Formula	Case	Theory	EA [eV]
3C-SiC(110)	hydrogen-terminated film, 15.5 Å thick	PBE	3.37